Crystal, Symmetry, Method, Result
LiZrSb, P4/nmm, r2SCAN+D4, mean atomic volume 20.1 Å3/atom
tetragonal Al₄FeMn, No. 123, r2SCAN+rVV10, ΔEf -0.22 eV per atom